DFT results

Within r2SCAN+rVV10, RbYPuCl$_6$ [P$\bar{3}$1c] is found to have a net magnetic moment μ of 0.67 μ_B/atom. Within r2SCAN+U, Tl$_2$FeTiO$_6$ [R3] is found to have a net magnetic moment μ of 0.00 μ_B/atom.